Computed values

a HfBaSe3(001) slab (Cmcm, #63) (10.4 Å thick) was studied in WC (remark: doubtful: it includes the strain energy of another functional's geometry), where its specific surface energy equals 0.38 J/m2.

Within HSE06, a CuNiScMg(110) slab (F-43m, #216) (8.8 Å thick) is found to have a DOS near E_F (about ±0.2 eV) of 0.494 states/eV per atom.

Within r2SCAN, a Zn atom occupying a Ga lattice site (site 2 of 2) in Ga4CaO7 (C2/c, #15) (site fraction 1/8) is found to have an a of 13.15 Å, a cell parameter along the b axis of 9.121 Å, a lattice parameter c of 5.652 Å, an average distance from the impurity site to the 4 nearest atoms of 1.907 Å and a relative change in volume per atom of 0.859 %.

Neutral antisite C on the N sublattice in ZnHgC4N4S4 (P1, #1) (28-atom supercell) was studied in r2SCAN, where its net spin magnetization integrated over the cell equals 1 μB and its maximum atom-resolved spin moment equals 0.163 μB.

Within vdW-DF-cx, a Cd atom occupying a Zn lattice site (site 1 of 2) in Zn6Cr (I4/mmm, #139) (site fraction 1/24) (remark: doubtful: it includes the strain energy of another functional's geometry) is found to have a substitutional energy of 0.47 eV.

The (0001) surface of MgIn6Sn2 (P-3m1) (9.9 Å film) was studied in r2SCAN (remark: doubtful), where its DOS near E_F (about ±0.2 eV) equals 0.583 states/eV per atom.

A neutral P vacancy (site 1 of 3) in Y2RuNi3P4 (P-4m2) (30-atom cell) was studied in SOGGA11, where its DOS near E_F (about ±0.4 eV) equals 0.531 states/eV per atom.

an AgRuScY(110) slab (P4mm, #99) (7.0 Å thick) was studied in r2SCAN, where its electron work function equals 3.65 eV.

Within r2SCAN, SnSi3C2Ge2 (Fmm2) is found to have a lattice parameter c of 10.61 Å, a D_calc of 4.705 g cm⁻³, an average nearest-neighbor distance of 2.082 Å and an average distance from Sn to its 4 nearest neighbors of 2.557 Å.

Within r2SCAN+D3(BJ), P substituting for Se (site 2 of 6) in In3AlSe6 (Cm) (1 in 18) is found to have an a of 6.904 Å, a cell parameter along the b axis of 3.937 Å, a lattice parameter c of 19.14 Å, an average distance from the impurity site to the 3 nearest atoms of 2.552 Å and a relative change in volume per atom of -0.059 %.

Within r2SCAN, PdPt4Fe (P4/mmm, #123) (remark: doubtful) is found to have an average volume per atom of 14.8 Å^3/atom.

a BiSnAg(100) slab (I4mm, #107) (6.7 Å thick) was studied in HISS, where its calculated band-gap energy equals 0.00 eV.

Within MACE-MPA-0 (machine-learned potential), a Zr atom occupying a Sc lattice site in Ni4ScLa (F-43m, #216) (site fraction 1/4) is found to have a substitutional energy of 0.59 eV.

Within HSE06, neutral antisite Zr on the Hf sublattice (site 2 of 4) in a sheet of ZrHf4Se8Te2 (30-atom supercell) (remark: doubtful: the cell may not be fully relaxed) is found to have a valence band maximum below the vacuum level of 5.20 eV.

Within PET-OMat-S (machine-learned potential), Mg5SSe4 (Immm, #71) is found to have a lowest Γ-point phonon frequency excluding acoustic modes (imaginary reported as negative) of 86.79 cm^-1.

Within HSEsol, an InNb4C2P(11-20) slab (P-6m2, #187) (8.0 Å thick) (remark: doubtful: it includes the strain energy of another functional's geometry) is found to have a specific surface energy of 2.77 J/m2.

An As atom occupying a Cu lattice site in cuprite Cu2O (site fraction 1/16) was studied in r2SCAN (remark: doubtful: the moment doesn't fit the electron count, so bands are partly filled on this k-mesh), where its net spin magnetization integrated over the cell equals 1.852 μB and its maximum atom-resolved spin moment equals 0.310 μB.

A neutral vacancy on the W sublattice (next to 4 Mo and 4 Ta) in Mo3W4Ta (Pmmm, #47) (32-atom supercell) was studied in HSE06, where its DOS near E_F (about ±0.4 eV) equals 0.395 states/eV per atom.

VTi2Se6 (C2/m, #12) was studied in HSE06+D3(BJ), where its average volume per atom equals 20.5 Å^3/atom.

Within PBEsol, Ti2Ga3AlO10 (Cm, #8) is found to have a calculated band-gap energy of 3.01 eV.

Within r2SCAN, SnPtPd (P21/m, #11) is found to have an average volume per atom of 17.6 Å^3/atom.

Within revTPSS, a sheet of BSe (Fmm2) (3 layers) is found to have an EA of 3.09 eV.

an AuNaO2(100) slab (Cmcm, #63) (9.0 Å thick) was studied in SevenNet-0 (machine-learned potential), where its specific surface energy equals 0.18 J/m2.

Within HSE06, the (010) surface of SrCa5Se6 (C2/m) (6.3 Å film) is found to have a specific surface energy of 0.92 J/m2.